At the vdW-DF-C09 level, AgCu4Sn (F-43m, no. 216) shows a density of states N(E) averaged over approximately EF ± 0.4 eV of 0.366 states/eV per atom.

According to r²SCAN+rVV10, a bismuth atom occupying an antimony lattice site (BiSb) (site 1 of 2) in MnCoSb (Fm-3m, no. 225) (1 out of 8) has a density of states N(E) averaged over approximately EF ± 0.4 eV of 0.416 states/eV per atom, a spin polarization near the Fermi level of 22.51 %, a total spin moment ms of the cell of 35.73 Bohr magnetons and a maximum site-projected spin moment of 4.084 Bohr magnetons.

At the BEEF-vdW level, Co6Ni3Cu (Amm2) shows a density of states N(E) averaged over approximately EF ± 0.4 eV of 1.054 states/eV per atom, a spin polarization near the Fermi level of -71.27 % and a maximum site-projected spin moment of 1.694 Bohr magnetons.

At the r2SCAN meta-GGA level, Cd substituting for Al in Ga4AlAsSb4 (R3m) (1 in 4) shows a density of states N(E) averaged over approximately EF ± 0.4 eV of 0.129 states/eV per atom.

According to BEEF-vdW, ordered Pt2Ge0.2Si0.8 (C2/m, no. 12) has a density of states N(E) averaged over approximately EF ± 0.4 eV of 0.287 states/eV per atom.

According to DFT-LDA, Hf4CuGaC2 (P-6m2, no. 187) has a density of states N(E) averaged over approximately EF ± 0.4 eV of 0.505 states/eV per atom.

At the r2SCAN meta-GGA level, Ir3PtAl4 (Pmmm, no. 47) shows a density of states N(E) averaged over approximately EF ± 0.4 eV of 0.230 states/eV per atom.

At the DFT (PBEsol) level, a tin atom occupying a molybdenum lattice site (SnMo) in Zn2Mo3O8 (P63mc, no. 186) (1 out of 6) (remark: doubtful: this method may have relaxed the cell to another structure than the given one) shows a density of states N(E) averaged over approximately EF ± 0.4 eV of 0.140 states/eV per atom.

At the r2SCAN meta-GGA level, a tantalum atom occupying a niobium lattice site (TaNb) in Nb2Cr3Si (P63/mmc, no. 194) (8.33% Ta-doped) shows a density of states N(E) averaged over approximately EF ± 0.4 eV of 0.510 states/eV per atom.

According to mBEEF, Cu3NiTe4 (P-43m, no. 215) has a density of states N(E) averaged over approximately EF ± 0.4 eV of 0.710 states/eV per atom.

At the r2SCAN meta-GGA level, a neutral vacancy on the sulfur sublattice (VS) (4-fold site) in lacunar spinel Nb4GaS8 (26-atom simulation cell) shows a density of states N(E) averaged over approximately EF ± 0.4 eV of 0.386 states/eV per atom.

At the WC level, a calcium atom occupying a lanthanum lattice site (CaLa) (next to 4 Fe and 10 Sn) in La3Fe2Sn7 (P2/m, no. 10) (1 out of 6) shows a density of states N(E) averaged over approximately EF ± 0.4 eV of 0.716 states/eV per atom, a spin polarization near the Fermi level of -23.92 %, a total spin moment ms of the cell of 5.487 Bohr magnetons and a maximum site-projected spin moment of 1.526 Bohr magnetons.